compound; symmetry; functional; result
hexagonal RbBaSb; P6_3/mmc; GGA-PBEsol; atomic volume 38.7 Å³ per atom
tetragonal NaLi2AgHfS4; P-42m; r²SCAN; εs 6.1